{"compound": "trigonal RbNaPtF₆", "space_group": "P312, No. 149", "system": "neutral interstitial Rb (Rbᵢ), 27-atom host supercell, chemical potentials taken from the elemental phases", "method": "r2SCAN", "remark": "doubtful", "defect formation energy [eV]": -1.75}
{"compound": "triclinic Ga₅Al₂As₅Sb₂", "space_group": "P1, No. 1", "system": "neutral interstitial As (Asᵢ), 28-atom host supercell, chemical potentials taken from the elemental phases", "method": "HSE06", "remark": "doubtful: it includes the strain energy of another functional's geometry", "defect formation energy [eV]": 3.19}
{"compound": "monoclinic ordered Sc₀.₅Al₀.₅N", "space_group": "Pm, No. 6", "system": "neutral vacancy on the Al sublattice (V_Al) (site 4 of 4), 32-atom host supercell, chemical potentials taken from the elemental phases", "method": "SevenNet-l3i5+D3(BJ) (machine-learned potential)", "defect formation energy [eV]": 8.35}
{"compound": "tetragonal ordered Ta₀.₁₂₅Nb₀.₈₇₅", "space_group": "I4/mmm, No. 139", "system": "neutral vacancy on the Nb sublattice (V_Nb) (site 1 of 3), 32-atom supercell, Ta-rich conditions", "method": "PET-MAD-S 1.6 (machine-learned potential)", "defect formation energy [eV]": 2.80}